Simulation summary

orthorhombic Co2FeNi [Pmm2]
functional: RPA@PBEsol
remark: doubtful: it includes the strain energy of another functional's geometry
E_mix (ref. CoNi and CoFe, both P-6m2): -98.21 meV per atom